Gd2Mo4O15 in P-1 by r²SCAN => formation energy -2.58 eV per atom
Ag16Hg7PdGe8S32 in P1 by r²SCANh => density 5.49 g/cm³, energy above competing phases 19 meV/atom
strontium gallium antimonide (Sr4GaSb) in Pnma, (013) face by r²SCAN+rVV10 => surface energy 0.66 J/m²
Cu2CdSiSe2S2 in C2 by HSE => calculated band gap 1.91 eV
Sr3CdIn6Sn4 intermetallic in Immm by r²SCAN+rVV10 => volume 28.5 Å³ per atom
Hf2Zr8ZnSb5 in I422 by GGA-PBEsol => density 8.74 g/cm³, energy above competing phases 4 meV/atom, states at Fermi level 0.65 per eV per atom
monoclinic silver orthovanadate(11-1) surface by band alignment (HSE06, as a correction to r²SCAN) (remark: about 0.6 eV less on a face of like energy) => barrier for holes from cubic SiC by HSE06 0.02 eV, limiting barrier from cubic SiC by HSE06 at the most stable face 0.02 eV
CsCl-type ruthenium monosilicide(211) surface in Pm-3m by r²SCAN+rVV10 => surface energy 2.35 J/m²
zinc beryllium oxide (Zn3BeO4) in I-42m by HSE => calculated band gap 3.41 eV
Ag5Au2Al intermetallic in Pbam, (021) face by r²SCAN => work function 4.42 eV
strontium lead niobium oxide (Sr5PbNb36O96) in C2 by r²SCAN => volume 13.0 Å³ per atom
YBi16Sc15O48 in R3 by r²SCANh => volume 13.9 Å³ per atom